First-principles data

Q: What does r2SCAN give for substitutional Al on the Ti site (Al_Ti) in anatase titanium dioxide (charge -1, atom: O with 2 Ti at 1.90 Å and 1 Al at 1.92 Å, 1.9 Å from the defect)?
A: The ground-state Bader charge of O is -1.26 e and the change in O Bader charge relative to the perfect crystal is -0.10 e.

Q: What does r2SCAN give for the Ge–P complex (Ge_Si–P_Si) in low quartz (silica) (defect charge of +1)?
A: The net Bader charge of one oxygen atom located 4.7 Å from the centre of the defect is -1.63 e.

Q: What does r2SCAN on r2SCAN+rVV10 geometries give for an O atom (in CHO2; bonded to C, and to Hf of the surface; one of 2 alike) of reacted HCOOH (split into CHO2 (on Hf) and H (on O)) on amorphous HfO2 with 6.7 OH per nm² (coverage 0.84 per nm²) (remark: one small patch, and a learned potential made the glass; other products may be lower)?
A: The Bader charge on O in the ground state is -1.25 e, the final-state partial charge on O from Bader analysis, including the charge of the core hole is -0.73 e and the change in adsorbate Bader electron population from the ground state to the core-hole state (overestimates electron transfer) is 0.20.

Q: What does r2SCAN on r2SCAN+rVV10 geometries give for a surface O atom (bonded to 3 Al, and to Zr of the adsorbate; level with the adsorbate-free surface's top heavy atom) beside intact adsorbed ZrCp(NMe2)3 on clean α-Al₂O₃(0001) slab (adsorption density 0.73 nm⁻²) (remark: partly dissociated, with a bond stretched by over 18%; at best metastable, as a reacted form is lower)?
A: The Bader charge on O in the ground state is -1.56 e and the final-state partial charge on O from Bader analysis, including the charge of the core hole is -0.93 e.